Calculated properties

Formula, Case, Functional, Remark, Result
Cl-covered Si(001)-2×1 with rebonded SB steps, "reaction Ge2H6(g) + Cl* → GeH3* + GeH3Cl(g) (exchange with a surface group; the two bonds swap partners) at a surface Si atom that is rebonded to a step, 4.73 nm² cell", HSE06-D3(BJ)//r2SCAN+rVV10, not checked against measurements; other bonds change too; the product isn't quite the equation's, reverse reaction barrier relative to the adsorbed product state 0.78 eV
amorphous SiO2 surface bearing 1.4 free OH groups per square nanometer, "etch step (*O)SiF3 + HF(g) + H2O(g) → *OH + H2O(g) + SiF4(g) (HF breaking the last Si-O back bond, with H2O as the proton's relay; once the site has reacted with 2 HF), Si site with initial Si-F bond lengths of 1.56, 1.57 and 1.58 Å and Si-O of 1.59 Å, cleavage of the 1.59 Å bond, 1.45 nm² surface cell", r2SCAN+rVV10, "this method missed its lab check on barriers; a higher saddle may lie on the way; one patch of a glass that a learned potential made; one site of one small amorphous model; the saddle covers only a later part of the step; the saddle covers only part of the step; the surface is metastable, as it has a lower form", activation energy of the reverse reaction starting from the adsorbed products 0.42 eV
otherwise hydrogen-terminated Si(001) 2x1 surface, "reaction Ge2H6(g) → GeH3* + GeH3* (dissociative adsorption; GeH3 goes to the Si atom and GeH3 to the Ge atom) at the two atoms of one dimer (bare Si and bare Ge), 2.36 nm² surface cell", RPBE//r2SCAN+rVV10, r2SCAN+rVV10 missed its lab check on barriers; a lower path may exist; other bonds change too; the product isn't quite the equation's, activation energy of the reverse reaction 1.05 eV
"Si3N4 (amorphous, surface NH2: 4.3 nm⁻², surface NH: 4.3 nm⁻²)", "etch step (*N)2(*NH)Si(NH2) + HF(g) → (*N)2SiF(NH2)···*NH2 (HF adding across the Si-N back bond (to *NH), with a neighbouring group of the surface as the proton's relay), at the Si that starts bonded to N at 1.71, N at 1.71, N at 1.81 and N at 1.85 Å, 1.16 nm² cell", rev-vdW-DF2//r2SCAN+rVV10, "r2SCAN+rVV10 missed its lab check on barriers; a higher saddle may lie on the way; its edge-sharing tetrahedra may be unusually reactive; one patch of a glass that a learned potential made; one site of one small amorphous model; other bonds change too; the saddle covers only a later part of the step; the saddle covers only part of the step; the surface is metastable, as it has a lower form", reverse barrier height 3.26 eV
hydroxylated m-HfO2(-111) with 2.3 terminal OH and 2.3 μ-OH per nm², "etch step *Hf + *OH + HF(g) → *Hf-F + H2O(g) (HF turning OH into H2O), 1.31 nm² surface cell", r2SCAN+rVV10, not checked against measurements; a barrierless path may exist; a higher saddle may lie on the way; a lower path may exist; the saddle covers only a later part of the step; the saddle covers only part of the step, "activation energy of the reverse reaction, measured from the adsorbed products 0.08 eV"
"unsaturated bond on a Si atom bonded to three O atoms, close to the interface of SiO2 on Si0.75Ge0.25(001) strained to match Si", "3.6 Å into the amorphous SiO2 from interface 2, total charge 0, reaction: Si-Cl + H2O → Si-OH + HCl", r2SCAN, one path at one site in one model; not checked against measurements, reverse reaction barrier 1.33 eV